First-principles data

formula & space group & theory & result \\
\hline
tetragonal RbB3O5 (rubidium triborate) & I-4 & r²SCAN & ΔHf -2.47 eV/atom \\
orthorhombic BaNbO3F & Cmc21 & r²SCAN & magnetic moment per atom 0.00 μ_B/atom \\